Computed values

With HISS, we obtain for one F atom replacing one O atom in amorphous In-Zn oxide (In:Zn atomic ratio 5:1) (at an O site originally bonded to Zn at 1.87 Å, Zn at 1.91 Å, In at 2.03 Å) (remark: a learned potential made the glass; not checked against measurements; one site in one model) a V_O filling energy per ½F2 (charge 0 vacant, +1 occupied, εF at the CBM, negative if energy is released) of -4.90 eV and a V_O filling energy per ½F2 (charge +2 vacant, +1 occupied, εF at the CBM, negative if energy is released) of -5.13 eV.
Calculations on the reaction Mo((CH3)3CN)2Cl2(g) + 2 AlH3(N(CH3)3)(g) → Mo(s) + 2 AlCl(g) + 3/2 CH3C(CH2)CH3(g) + 2 N(CH3)3(g) + 2 HCN(g) + 5 H2(g) with r²SCAN+rVV10//rev-vdW-DF2 (remark: this method missed its lab check, putting depositions too far uphill) yield an electronic energy change of the reaction, ΔE of 8.10 eV, a ΔG_rxn (200 °C, each gas at 1 bar) of 0.84 eV, a ΔG_rxn (300 °C, each gas at 1 bar) of -0.48 eV and a ΔG_rxn (400 °C, each gas at 1 bar) of -1.81 eV.
Calculations on the reaction HCl* → Cl* + H* on Si-terminated tetragonal MoSi2(112) precovered with 3.2 Cl per nm² (1.24 nm² cell) with optB88-vdW//rev-vdW-DF2 (remark: the same calculation in rev-vdW-DF2 missed its lab check on clean surfaces' barriers; any barrier to entering the layer is left out) yield a transition-state energy referenced to the vapor-phase reactant of 0.03 eV.
With HSE06 on r²SCAN geometries, we obtain for a Zn atom (bonded to 5 O; 3.97 Å from the defect) at interstitial H (charge +1; as a hydroxyl; nearest metals Ga at 2.5 Å, Zn at 2.5 Å, Zn at 2.6 Å, Zn at 2.7 Å and In at 2.8 Å) in amorphous In-Ga-Zn oxide (In:Ga:Zn = 1:1:4) (remark: such values missed their lab check; a learned potential made the glass) a C_Q (e²qQ/h) of ⁶⁷Zn of -7.7 MHz.
With RPBE, we obtain for an isolated N adatom on Cu(110) (remark: not checked against measurements) an adatom binding energy relative to the free atom (negative = bound) of -3.712 eV.
Calculations on a free-standing (011) film of 8 cation layers cut from polar orthorhombic (Pca21) ZrO2 (polar axis c, with 1 × (3 O replaced by 2 N) on each face per 38 Å² cell) with r²SCAN+rVV10 (remark: not checked against measurements; it may have no barrier to the lower form; only metastable) yield a mean bond length of N bound to 4 cations (inside the film) of 2.15 Å and a mean Bader charge of N bound to 4 cations (inside the film) of -1.69 e.
Calculations on a Si atom (in SiH3; bonded to 3 H, and to O of the surface) of reacted Si2H6 (split into SiH3 (on Si) and H4OSi (with OH from the slab, with no bond to the surface)) on (2×1)-reconstructed Si(100) surface with one Si–OH and one Si–H per dimer, all Si–OH on the same side of the row (coverage 0.85 per nm²) with r²SCAN on r²SCAN+rVV10 geometries (remark: other products may be lower) yield a Si Bader charge (ground state) of 2.76 e, a final-state partial charge on Si from Bader analysis, including the charge of the core hole of 2.23 e and a Bader electron gain ΔN of the adsorbate in response to core ionization (overestimates the transferred charge) of 0.37.
Calculations on Si(SiH3)2F-SiH3 dissolved in water (before any attack on the bond shown by the dash) with ωB97M-V/SMD//B3LYP-D4 yield a Wiberg bond index of the Si–Si bond to the leaving group of 0.97, an intrinsic atomic orbital (IAO) charge on the Si center of 0.55 e, an IAO partial charge of the leaving silicon atom of 0.38 e, an ε_HOMO of -9.659 eV and a lowest virtual orbital energy εL (possibly a diffuse state) of 0.557 eV.
With harmonic transition-state theory on rev-vdW-DF2, we obtain for the reaction CH2C(O)CHC(CH2)O* → CH2C(O)CHC(CH)O* + H* on Ru(0001) precovered with 3.9 O per nm² (1.02 nm² cell) (remark: this method missed its lab check on clean surfaces' barriers; the layer rearranges into a higher form than its reference, and a lower one may exist) a decadic logarithm of the forward rate coefficient in s⁻¹ at 200 °C of 0.6, a decadic logarithm of the forward rate coefficient in s⁻¹ at 300 °C of 2.9, a decadic logarithm of the forward rate coefficient in s⁻¹ at 400 °C of 4.4 and a log10 of the backward rate constant in site⁻¹ s⁻¹ at 300 °C and unit coverages of 10.8.
With r2SCAN, we obtain for Mg+Si co-substituted rocksalt AlN (cation-site fractions: 4.17% Mg, 4.17% Si) (stress-free, one quasi-random Al44Mg2Si2N48 cell) (remark: not checked against measurements) an a-axis lattice constant of 4.043 Å.
With CCSD(T) with measured sublimation enthalpies and rev-vdW-DF2's formation energy of the solid, we obtain for Ni(PF3)4(g) + 2 SiH3Cl(g) → NiSi2(s) + 4 PF3(g) + 2 H2(g) + 2 HCl(g) a reaction enthalpy at 298 K of 1.74 eV.
With r²SCAN+rVV10//rev-vdW-DF2, we obtain for a (10-10)-oriented surface of pentatitanium trisilicide (Ti5Si3) in P6_3/mcm (outer planes as cut: Si2/Ti2/Ti2/Ti2Si2 at depths of 0.0/0.4/0.9/2.5 Å) (remark: not checked against measurements) a surface energy of 2.51 J/m2.
With r2SCAN, we obtain for an O atom (bonded to 1 In, 1 Ga and 2 Zn; 3.67 Å from the defect) at interstitial H (charge +1; as a hydroxyl; nearest metals Zn at 2.4 Å, In at 2.6 Å, Ga at 2.6 Å, In at 2.8 Å and In at 2.9 Å) in amorphous InGaZnO4 (cooled at 270 K/ps) (remark: not checked against measurements; a learned potential made the glass; without the cell's charged background, about 0.2 eV higher per unit of positive charge; with the core hole its sign may differ) an initial-state contribution to the O 1s binding energy shift from the average over O atoms in the defect-free film of 0.26 eV and an O 1s binding energy shift without final-state effects, relative to the same atom in the absence of the defect of -0.01 eV.
With ωB97X-D3(BJ), we obtain for gaseous AlHI (name: hydridoiodoaluminium) a Hirshfeld charge of the aluminum atom of 0.31 e, a Hirshfeld charge of the hydrogen atom of -0.14 e, a Hirshfeld charge of the iodine atom of -0.17 e, a Hirshfeld atomic spin population of aluminum of 0.76, a Hirshfeld atomic spin population of hydrogen of 0.11 and a Hirshfeld atomic spin population of iodine of 0.13.
With r²SCAN ΔSCF on r²SCAN+rVV10 geometries, we obtain for a surface Al atom (bonded to 5 O, and to O of the adsorbate; 2.0 Å below the adsorbate-free surface's top heavy atom) beside intact adsorbed hexafluoroacetylacetone (enol) on amorphous Al2O3 with 7.2 OH per nm² (coverage 0.90 per nm²) (remark: its lab check passed, but had no case like this; one small patch, and a learned potential made the glass; the surface is metastable, as it has a lower form; its calibration, in a metal, may not carry over) an Al 2p3/2 core-level binding energy (CLBE, from the surface's pre-adsorption vacuum level, aligned to one measured peak) of 79.95 eV.
Calculations on the gas-phase reaction BCl(NH2)2 → B(NH2)2 + Cl with r²SCAN-D4//PBE0-D3(BJ) (remark: not checked against measurements) yield a reaction enthalpy for bond cleavage at 298 K of 503.4 kJ mol⁻¹.
With transition-state theory on rev-vdW-DF2//r²SCAN+rVV10 (no better than guessing on published processes), we obtain for the initial uptake of tricarbonyl(trimethylenemethane)ruthenium after the inhibitor (dimethylamino)trimethylsilane (100 Pa; a layer with a one-molecule gap in each cell wherever it stays) on bare Ru(0001) compared with β-Si3N4(0001) terminated by 6.0 OH and 6.0 NH groups per nm² (precursor at 10 Pa) (remark: this method missed its lab check on sticking probabilities; first steps on ideal surfaces, not a film's selectivity; the limits are for a further step that takes 1 s or no time; the slab has a lower form; this approach missed its lab check on selectivity; uptake on Ru(0001) may be too high; uptake on hydroxylated Si3N4 is rough) a lower bound on log₁₀(r_Ru(0001)/r_Si3N4) for hydroxylated Si3N4 at 250 °C of 12.7, a lower bound on log₁₀(r_Ru(0001)/r_Si3N4) for hydroxylated Si3N4 at 350 °C of 11.5, an upper limit of the base-10 logarithm of the rate of uptake on Ru(0001) relative to that on hydroxylated Si3N4 at 250 °C of 15.2 and an upper limit of the base-10 logarithm of the rate of uptake on Ru(0001) relative to that on hydroxylated Si3N4 at 350 °C of 13.5.
With r2SCAN, we obtain for LaMgGa in P-62m (r2SCAN structure) an areal ballistic conductance for transport normal to the (0001) plane of 0.0677 ×10¹⁵ S/m², an areal ballistic conductance for transport normal to the (10-10) plane of 0.0424 ×10¹⁵ S/m², an areal ballistic conductance for transport normal to the (11-20) plane of 0.0424 ×10¹⁵ S/m² and an areal ballistic conductance for transport normal to the (10-11) plane of 0.0643 ×10¹⁵ S/m².
Calculations on the short-circuited Mo(110)/Pca2_1-Hf0.5Zr0.5O2(001)/Mo(110) heterostructure (8 cation planes thick, ordered alloy, bcc Mo strained to fit the film, abrupt single-domain model, polarization counted from cubic fluorite, with 1/2 O removed and 1/2 N added for each outermost cation at its top interface, polarized away from the top interface, at the interface that the polarization points away from) with r²SCAN+rVV10 (remark: not checked against measurements) yield a N_contacts/A for N(film)–Mo(electrode) of 11.4 per nm², a minimum N(film)–Mo(electrode) interatomic distance d_min of 2.07 Å, an average contact length d_avg from nitrogen in the film to molybdenum in the electrode of 2.15 Å, a N_contacts/A for O(film)–Mo(electrode) of 11.4 per nm², a minimum O(film)–Mo(electrode) interatomic distance d_min of 2.08 Å and an average contact length d_avg from oxygen in the film to molybdenum in the electrode of 2.22 Å.
Calculations on the reaction SiBr3I* → SiBr3* + I* on Si-terminated NbSi2(10-12) with RPBE//rev-vdW-DF2 (remark: not checked against measurements) yield a reaction energy for separately adsorbed reactants and products of -1.18 eV.
Calculations on the gas-phase reaction SbCl2(OH) → SbCl2 + OH with PBE0-D3(BJ) (remark: not checked against measurements) yield a reaction enthalpy for bond cleavage at 298 K of 344.0 kJ mol⁻¹ and a ΔS_rxn at 298 K and 1 bar of 149 J/(mol K).
With PBEsol ΔSCF on r²SCAN geometries, we obtain for an O atom (bonded to 2 Hf at 2.06 to 2.21 Å and 2 Zr at 2.22 to 2.66 Å; 2.1 Å from the defect's centre; 4.0 Å into the orthorhombic Hf0.5Zr0.5O2 from the electrode's outer plane that the polarization points away from) at an O vacancy (3.9 Å into the orthorhombic Hf0.5Zr0.5O2 from the electrode's outer plane that the polarization points away from) in a stack of W(001)/o-Hf0.5Zr0.5O2/W(001) capacitor with an excess of 6.0 O/nm² (remark: atoms' shifts narrowly missed their lab check; one small model of the interface; the stack has a lower, rebuilt form; includes a wider rearrangement of the stack; the shift's zero is unsure by a few tenths of an eV) a core-level O 1s binding-energy shift (relative to the mean line 3 to 5.5 Å from the metal in the orthorhombic Hf0.5Zr0.5O2 without the defect) of 0.15 eV, an initial-state part of the O 1s shift (relative to the mean line 3 to 5.5 Å from the metal in the orthorhombic Hf0.5Zr0.5O2 without the defect) of 0.21 eV and a final-state (screening) part of the O 1s shift (relative to the mean line 3 to 5.5 Å from the metal in the orthorhombic Hf0.5Zr0.5O2 without the defect) of -0.06 eV.
With PBEsol + Landauer transport, we obtain for the bcc W(110) / 4 atomic planes of Mo2N (fcc metal with ordered N in half of its octahedral holes)(001) / bcc W(110) junction (listed from the bottom up, matched at 8:3:8 surface cells, strained by up to 2.7%, each crystal's close-packed rows turned from the last one's by 8° then 8°) (remark: the same calculation in r2SCAN missed its lab check on sharp joins of pure metals; an idealized interface; a layer is distorted or partly rebuilt) a RA of 2.31 fΩ m², a mean probability of electron backscattering at the interface of 67.9 % and a G/A (Landauer) of 0.2935 ×10¹⁵ S/m².
Calculations on an unsupported (100) film with a thickness of 1.24 nm, made of cobalt disilicide (CoSi2) in Fm-3m (9 atomic layers, both faces Si-terminated, with 7.1 F atoms/nm² adsorbed in an ordered layer on the top face) with r2SCAN (remark: not checked against measurements) yield an E_ads per F atom (vs. ½ F2, negative = exothermic, ZPE excluded) of -4.42 eV.